First-principles data

Task: estimate the DFT-r2SCAN result for an O atom (bonded to 3 Ga at 1.83 to 1.90 Å) in amorphous In-Ga-O with In:Ga = 1:5 (defect-free, quenched sample 7) (remark: such values missed their lab check; a learned potential made the glass).
Answer: quadrupole coupling C_Q of ¹⁷O 5.20 MHz and field-gradient asymmetry η 0.49

Task: estimate the RPBE//rev-vdW-DF2 result for the reaction cyclo[C(CH2CH3)CH2CH2CHCH]* → EtCpH* + H* on Al/Ru-terminated RuAl(110) (EtCpH: 1-ethylcyclopentadiene).
Answer: activation barrier from the adsorbed reactant 0.34 eV

Task: estimate the HSE06 on r²SCAN+rVV10 geometries result for polar orthorhombic (Pca21) Hf0.25Zr0.75O2 with Sc on 12.5% of the cation sites and compensating vacancies on 3.12% of the O sites (stress-free, one quasi-random Zr21Hf7Sc4O62 cell, uniform polarization reversal through the tetragonal structure).
Answer: calculated band gap (at the transition state) 5.40 eV

Q: What does RPBE on r²SCAN geometries give for Re migration by the vacancy mechanism in ScAl (space group Pm-3m) (starting from Re on Sc's site and a vacancy of Sc, whose lowest pair has Re moved to Al's site, rich limits set by the pure elements or spontaneous vacancies, ignoring other compounds) (remark: the same calculation in r2SCAN missed its lab check; diffusion in real samples may be far faster)?
A: The activation energy of diffusion with equilibrium vacancies (Sc-rich) is 2.12 eV and the activation energy of diffusion with equilibrium vacancies (Al-rich) is 1.25 eV.

Task: estimate the DFT-r2SCAN result for an O atom (neighbours Ga at 1.87 Å (which has 5 O), Zn at 1.88 Å (4 O), Zn at 1.90 Å (5 O); 3.7 Å from the defect) at an O vacancy holding one H (charge +1; as H on metal; the missing O was bonded to 1 In and 3 Zn; nearest metals Zn at 1.9 Å, Zn at 2.3 Å, Zn at 2.5 Å, In at 2.8 Å and Zn at 3.8 Å) in a-InGaZnO (In:Ga:Zn = 2:1:2) (remark: such values missed their lab check; a learned potential made the glass).
Answer: quadrupole coupling C_Q of ¹⁷O 4.35 MHz and field-gradient asymmetry η 0.35

Q: What does r²SCAN+rVV10//rev-vdW-DF2 give for the reaction Cu(hfac)2* + H* → Cu(hfac)* + Hhfac* on Al/Cu-terminated η2-CuAl(001) (axes b < c < a) (Hhfac: hexafluoroacetylacetone (enol), hfac: hexafluoroacetylacetonate) (remark: this method puts whole depositions too far uphill)?
A: The reaction energy (each species adsorbed separately) is -1.18 eV.

Q: What does r²SCAN+rVV10 give for a gain peak (mostly the bend of CH bonded to two C and O) in the infrared difference spectrum (after less before, reacting groups only, field normal to the surface, 20 cm-1 line width) of the step AlMe2(OiPr) → AlMe(OiPr)* + Me* on uncovered (0001) face of ruthenium (1.0 nm² cell) (remark: such values missed their lab check in r2SCAN+rVV10; the product may have lower forms)?
A: The harmonic wavenumber is 1344 cm-1.

Task: estimate the HSE06 on r²SCAN geometries result for an O atom (bonded to 2 In, 1 Ga and 1 Zn at 1.89 to 2.39 Å) in a-InGaZnO (In:Ga:Zn = 3:1:1) (defect-free, quenched sample 5) (remark: such values missed their lab check; a learned potential made the glass).
Answer: quadrupole coupling C_Q of ¹⁷O 4.58 MHz